formula	space group	system	theory	result
PbMgSe2	R3m	-	DFT (LDA)	formation energy from the elements -0.73 eV per atom
lithium metagermanate	Cmc2_1, #36	lattice fixed to that of Li2SiO3	DFT (r2SCAN)	mean distance to the closest neighbouring atom 1.773 Å; ⟨d⟩ from the Ge site to its 4 NNs 1.757 Å